DFT results

Formula & Symmetry & System & Method & Result \\
\hline
BaAg4Ge2 & R-3m & temperature: 300 & PET-MAD, anharmonic (SCPH), on a structure that the potential relaxed and DFT didn't & lowest static frequency in the superlattice at 300 K by SCPH in a learned potential 17 cm⁻¹; static frequency of the softest mode that doubles the cell at 300 K by SCPH in a learned potential 17 cm⁻¹; anharmonicity σ, with zero-point motion, at 300 K by SCPH in a learned potential 0.34; vibrational free energy at 300 K by SCPH in a learned potential -63.4 meV per atom; temperature from which it is stable by SCPH in a learned potential 0.0 K; anharmonicity σ, without zero-point motion, at 300 K by SCPH in a learned potential 0.34 \\
In$_{3}$AlO$_{6}$ & R-3 & - & a fit to the RPA's screening (on r²SCAN's bands) & inverse range of the screening 1.42 Å⁻¹ \\